Calculated properties

MACE-MPA-0 (machine-learned potential) predicts that rhombohedral MgBi2ZrO6 (magnesium bismuth zirconium oxide) (space group No. 148) has an elastic constant C44 of 48.75 GPa, a Poisson's ratio (Hill average) of 0.259, a longitudinal speed of sound in a polycrystal of 4.655 km/s, a transverse speed of sound in a polycrystal of 2.653 km/s and an elastic Debye temperature of 361.9 K.
PET-OMat-S (machine-learned potential) predicts that tetragonal Na2ZnSiTe4 (space group No. 82) has an elastic constant C44 of 13.80 GPa, a Poisson's ratio (Hill average) of 0.336, a longitudinal speed of sound in a polycrystal of 2.876 km/s, a transverse speed of sound in a polycrystal of 1.429 km/s and an elastic Debye temperature of 147.3 K.